## amorphous In-Ga-Zn oxide (In:Ga:Zn = 2:3:1), O atom (bonded to 1 In, 1 Ga and 2 Zn; 3.20 Å from the defect) at an O vacancy holding one H (charge -1; as H on metal; the missing O was bonded to 1 In, 2 Ga and 1 Zn; nearest metals Zn at 1.5 Å, Ga at 1.8 Å, Ga at 2.1 Å, Zn at 2.6 Å and In at 3.6 Å)
DFT (r2SCAN) results
remark: such values missed their lab check; a learned potential made the glass; metals trap two of the electrons, and in HSE06 such forms are almost never as stable as charge +1
quadrupole coupling C_Q of ¹⁷O: 4.57 MHz
field-gradient asymmetry η: 0.73